Task: estimate the EAM (force field) result for Ni₄PdCoFe₂ [Pmmm].
Answer: bulk modulus B 154 GPa